ordered In0.25Ga1.75O3 (P-1) by DFT (r2SCAN) => bulk over shear modulus 2.32, longitudinal sound speed 6.73 km/s, transverse sound speed 3.52 km/s, mean sound speed 3.94 km/s, Debye temperature 528 K, minimum lattice thermal conductivity 1.6 W/(m K)
KGd2CuMo4O16 (C2/c) by DFT (r2SCAN) => bulk over shear modulus 1.97, longitudinal sound speed 4.26 km/s, transverse sound speed 2.34 km/s, mean sound speed 2.61 km/s, Debye temperature 326 K, minimum lattice thermal conductivity 0.88 W/(m K)
Bi2(SeO4)(TeO3)2 (C2/c) by DFT (r2SCAN) => bulk over shear modulus 1.69, longitudinal sound speed 3.16 km/s, transverse sound speed 1.82 km/s, mean sound speed 2.02 km/s, Debye temperature 241 K, minimum lattice thermal conductivity 0.61 W/(m K)
SrAg12 (I4/mmm) by DFT (r2SCAN) (remark: metallic, and in good metals electrons carry most of the heat) => bulk over shear modulus 3.62, longitudinal sound speed 3.53 km/s, transverse sound speed 1.58 km/s, mean sound speed 1.79 km/s, Debye temperature 198 K, minimum lattice thermal conductivity 0.52 W/(m K)
MnNb3Se6 (P6_322) by DFT (r2SCAN) (remark: metallic, and in good metals electrons carry most of the heat) => bulk over shear modulus 1.47, longitudinal sound speed 4.42 km/s, transverse sound speed 2.64 km/s, mean sound speed 2.92 km/s, Debye temperature 315 K, minimum lattice thermal conductivity 0.71 W/(m K)
CaCd2Sb2 (P-3m1) by r²SCAN+rVV10 => bulk over shear modulus 2.01, longitudinal sound speed 3.61 km/s, transverse sound speed 1.98 km/s, mean sound speed 2.20 km/s, Debye temperature 215 K, minimum lattice thermal conductivity 0.45 W/(m K)
Y3Mg3PtGe2 (P-62m) by DFT (r2SCAN) (remark: metallic, and in good metals electrons carry most of the heat) => bulk over shear modulus 1.44, longitudinal sound speed 5.14 km/s, transverse sound speed 3.09 km/s, mean sound speed 3.42 km/s, Debye temperature 365 K, minimum lattice thermal conductivity 0.81 W/(m K)
Ti3Ir3Al2 (R3m) by DFT (r2SCAN) => bulk over shear modulus 1.78, longitudinal sound speed 5.75 km/s, transverse sound speed 3.26 km/s, mean sound speed 3.62 km/s, Debye temperature 442 K, minimum lattice thermal conductivity 1.1 W/(m K)
L21 MnCo2As by DFT (r2SCAN) (remark: metallic, and in good metals electrons carry most of the heat) => bulk over shear modulus 2.45, longitudinal sound speed 5.91 km/s, transverse sound speed 3.04 km/s, mean sound speed 3.40 km/s, Debye temperature 445 K, minimum lattice thermal conductivity 1.3 W/(m K)
Cu2GeSe2S (Cmc2_1) by DFT (r2SCAN) => bulk over shear modulus 2.23, longitudinal sound speed 4.63 km/s, transverse sound speed 2.45 km/s, mean sound speed 2.74 km/s, Debye temperature 299 K, minimum lattice thermal conductivity 0.71 W/(m K)
Hf2TiSe4 (C2/m) by DFT (r2SCAN) (remark: metallic, and in good metals electrons carry most of the heat) => bulk over shear modulus 1.55, longitudinal sound speed 4.09 km/s, transverse sound speed 2.41 km/s, mean sound speed 2.67 km/s, Debye temperature 285 K, minimum lattice thermal conductivity 0.64 W/(m K)
AgScF4 (P2_1/c) by DFT (r2SCAN) => bulk over shear modulus 2.21, longitudinal sound speed 4.03 km/s, transverse sound speed 2.14 km/s, mean sound speed 2.39 km/s, Debye temperature 293 K, minimum lattice thermal conductivity 0.79 W/(m K)
V2MnRh9 (P4/mmm) by DFT (r2SCAN) (remark: metallic, and in good metals electrons carry most of the heat) => bulk over shear modulus 1.70, longitudinal sound speed 6.38 km/s, transverse sound speed 3.66 km/s, mean sound speed 4.07 km/s, Debye temperature 508 K, minimum lattice thermal conductivity 1.3 W/(m K)
Mg4MnTe5 (I-4) by r²SCAN+rVV10 => bulk over shear modulus 3.07, longitudinal sound speed 3.77 km/s, transverse sound speed 1.80 km/s, mean sound speed 2.02 km/s, Debye temperature 188 K, minimum lattice thermal conductivity 0.40 W/(m K)
ordered ScGa0.25Al0.75 (R-3m) by DFT (r2SCAN) (remark: metallic, and in good metals electrons carry most of the heat) => bulk over shear modulus 1.87, longitudinal sound speed 6.23 km/s, transverse sound speed 3.48 km/s, mean sound speed 3.88 km/s, Debye temperature 432 K, minimum lattice thermal conductivity 1.0 W/(m K)
NbPtGe (Pnma) by DFT (r2SCAN) (remark: metallic, and in good metals electrons carry most of the heat) => bulk over shear modulus 3.57, longitudinal sound speed 4.74 km/s, transverse sound speed 2.14 km/s, mean sound speed 2.41 km/s, Debye temperature 285 K, minimum lattice thermal conductivity 0.79 W/(m K)
Sr2Pd3ZnGe4 (P-4m2) by DFT (r2SCAN) (remark: metallic, and in good metals electrons carry most of the heat) => bulk over shear modulus 2.73, longitudinal sound speed 4.27 km/s, transverse sound speed 2.12 km/s, mean sound speed 2.38 km/s, Debye temperature 262 K, minimum lattice thermal conductivity 0.65 W/(m K)
MgRhPdSb (F-43m) by DFT (r2SCAN) (remark: metallic, and in good metals electrons carry most of the heat) => bulk over shear modulus 4.04, longitudinal sound speed 4.43 km/s, transverse sound speed 1.91 km/s, mean sound speed 2.16 km/s, Debye temperature 253 K, minimum lattice thermal conductivity 0.71 W/(m K)
CdCr2S4 thiospinel by DFT (r2SCAN) => bulk over shear modulus 2.59, longitudinal sound speed 5.67 km/s, transverse sound speed 2.86 km/s, mean sound speed 3.21 km/s, Debye temperature 355 K, minimum lattice thermal conductivity 0.88 W/(m K) [experiment: Debye temperature 415 K (spinel, 172 to 673 K, calorimetric, heat capacity)]
Sc8C3S4F (R-3m) by DFT (r2SCAN) (remark: metallic, and in good metals electrons carry most of the heat) => bulk over shear modulus 1.36, longitudinal sound speed 8.01 km/s, transverse sound speed 4.88 km/s, mean sound speed 5.39 km/s, Debye temperature 648 K, minimum lattice thermal conductivity 1.6 W/(m K)
SrRh4Zn8 (I4/mmm) by DFT (r2SCAN) (remark: metallic, and in good metals electrons carry most of the heat) => bulk over shear modulus 2.37, longitudinal sound speed 4.69 km/s, transverse sound speed 2.44 km/s, mean sound speed 2.73 km/s, Debye temperature 324 K, minimum lattice thermal conductivity 0.85 W/(m K)
La3Mg3Pd2Au (P-62m) by DFT (r2SCAN) (remark: metallic, and in good metals electrons carry most of the heat) => bulk over shear modulus 2.73, longitudinal sound speed 3.71 km/s, transverse sound speed 1.84 km/s, mean sound speed 2.07 km/s, Debye temperature 212 K, minimum lattice thermal conductivity 0.49 W/(m K)
Li2NbO3 (Immm) by DFT (r2SCAN) (remark: metallic, and in good metals electrons carry most of the heat) => bulk over shear modulus 1.48, longitudinal sound speed 7.78 km/s, transverse sound speed 4.64 km/s, mean sound speed 5.13 km/s, Debye temperature 731 K, minimum lattice thermal conductivity 2.2 W/(m K)
Ca3Ga3SbSi2O14 (P321) by DFT (r2SCAN) => bulk over shear modulus 2.89, longitudinal sound speed 6.28 km/s, transverse sound speed 3.06 km/s, mean sound speed 3.44 km/s, Debye temperature 443 K, minimum lattice thermal conductivity 1.3 W/(m K)
Rb3InP2 (P-1) by r²SCAN+rVV10 => bulk over shear modulus 2.03, longitudinal sound speed 2.94 km/s, transverse sound speed 1.61 km/s, mean sound speed 1.79 km/s, Debye temperature 164 K, minimum lattice thermal conductivity 0.32 W/(m K)
TiO (P1) by r²SCAN+U => bulk over shear modulus 1.33, longitudinal sound speed 7.93 km/s, transverse sound speed 4.85 km/s, mean sound speed 5.36 km/s, Debye temperature 725 K, minimum lattice thermal conductivity 2.0 W/(m K) [experiment: TiO (phase not stated): Debye temperature 410 K]
Ba2Pd6GaSn (C2/m) by DFT (r2SCAN) (remark: metallic, and in good metals electrons carry most of the heat) => bulk over shear modulus 2.80, longitudinal sound speed 3.68 km/s, transverse sound speed 1.81 km/s, mean sound speed 2.03 km/s, Debye temperature 213 K, minimum lattice thermal conductivity 0.50 W/(m K)
SrLaPt4 (F-43m) by DFT (r2SCAN) (remark: metallic, and in good metals electrons carry most of the heat) => bulk over shear modulus 2.57, longitudinal sound speed 3.95 km/s, transverse sound speed 2.00 km/s, mean sound speed 2.24 km/s, Debye temperature 246 K, minimum lattice thermal conductivity 0.60 W/(m K)
Sc2MgIr2 (Immm) by DFT (r2SCAN) (remark: metallic, and in good metals electrons carry most of the heat) => bulk over shear modulus 4.68, longitudinal sound speed 4.25 km/s, transverse sound speed 1.73 km/s, mean sound speed 1.96 km/s, Debye temperature 222 K, minimum lattice thermal conductivity 0.62 W/(m K)
C7H8N2O3S (P-1) by r²SCAN+rVV10 => bulk over shear modulus 1.91, longitudinal sound speed 4.22 km/s, transverse sound speed 2.34 km/s, mean sound speed 2.61 km/s, Debye temperature 369 K, minimum lattice thermal conductivity 1.1 W/(m K)
Na2S2O7 (P-1) by DFT (r2SCAN) => bulk over shear modulus 1.84, longitudinal sound speed 4.59 km/s, transverse sound speed 2.58 km/s, mean sound speed 2.87 km/s, Debye temperature 366 K, minimum lattice thermal conductivity 1.0 W/(m K)
CaZnPb (P6_3mc) by DFT (r2SCAN) (remark: metallic, and in good metals electrons carry most of the heat) => bulk over shear modulus 1.33, longitudinal sound speed 3.65 km/s, transverse sound speed 2.24 km/s, mean sound speed 2.47 km/s, Debye temperature 252 K, minimum lattice thermal conductivity 0.53 W/(m K)